Simulation summary

HSE06+D3(BJ) run on TaSeTe (space group P3m1, #156), 2D form, 4L finished: calculated VBM–CBM gap = 0.00 eV
WC run on Ge9C (100) (space group Imm2, #44), t_film = 3.8 Å finished: E_vac − E_CBM = 4.19 eV
HSE06 run on CaRuPtSi2 (calcium ruthenium platinum silicide) (space group I-4m2, #119) finished: density of states within about 0.4 eV of the Fermi energy = 0.256 states/eV per atom
r²SCAN+rVV10 run on intermetallic Ca5Ag4Zn (101) (space group P4/mmm, #123), t_film = 3.6 Å finished: density of states within about 0.2 eV of the Fermi energy = 0.614 states/eV per atom
BEEF-vdW run on intermetallic Mg3Ru2PtSn3 (10-10) (space group P-62m, #189), t_film = 6.5 Å (remark: doubtful) finished: density of states within about 0.2 eV of the Fermi energy = 0.638 states/eV per atom
SOGGA11 run on Cs2V5O13 (cesium vanadium oxide) (space group I4mm, #107), Ne_{i}^{0} center, 40-atom supercell finished: net μ_spin per cell = 2 μ_B, max. atomic spin moment m_s = 0.667 μ_B
HSE06 run on CdHg5Se2Te4 (space group Cm, #8), Hg_{Se}^{0} center (next to 4 Hg), 36-atom supercell, referenced to the pure elements (remark: doubtful: it includes the strain energy of another functional's geometry) finished: E_form = 2.25 eV
LDA run on Y2CoNiB2N2 (space group P-4m2), neutral Y vacancy, 32-atom cell, from the pure elements (remark: doubtful: it includes the strain energy of another functional's geometry) finished: E_form = 5.58 eV
HSE06 run on Co3Pd2Ni3 (space group P3m1) (remark: doubtful: the cell isn't fully relaxed) finished: density of states within about 0.4 eV of the Fermi energy = 0.452 states/eV per atom, spin polarisation in the vicinity of the Fermi level = -45.05 %, max. atomic spin moment m_s = 2.361 μ_B
r2SCAN run on ordered Hf0.5Zr0.5N (11-20) (space group P-6m2, #187), t_film = 9.4 Å finished: E_vac − E_F = 3.89 eV
vdW-DF run on intermetallic TaW (space group P-1, #2), Vac_{W}^{0} center (site 3 of 4), W-rich limit, 32-atom supercell (remark: doubtful: it includes the strain energy of another functional's geometry) finished: E_form = 3.29 eV
HISS run on Hf2PtSe4Te2, Vac_{Te}^{0} center (next to 3 Hf) in a sheet, 27-atom supercell finished: calculated maximum bandgap in the neighbourhood of the Fermi energy = 0.864 eV, calculated energy separation between the highest filled and lowest empty states = 0.864 eV
r2SCAN run on NiAl5 (space group I4/mcm), neutral Ni vacancy, 48-atom cell, Ni-rich finished: E_form = 2.87 eV
r2SCAN run on Ca3Cu2Zn2Sb4 (calcium copper zinc antimonide) (space group P-3m1, #164), Ga_{Zn} center, on 1 of 6 sublattice sites finished: density of states within about 0.4 eV of the Fermi energy = 0.157 states/eV per atom
LAK run on intermetallic Ag4Cu5 (space group P3m1, #156), Mg_{Ag} center (site 2 of 4), with 25% magnesium finished: density of states within about 0.4 eV of the Fermi energy = 0.290 states/eV per atom
r2SCAN run on intermetallic Y4RhNi (110) (space group C2/c, #15), t_film = 12.4 Å finished: average nearest-neighbour interatomic distance = 2.721 angstrom, separation of the film's two opposite outermost atomic planes = 10.60 angstrom, shortest nearest-neighbor distance = 2.599 angstrom